| Formula | Symmetry | Theory | Calculated band gap [eV] |
|---|---|---|---|
| In2 S1 Si1 | R3m | r2SCAN+SOC | 0.00 |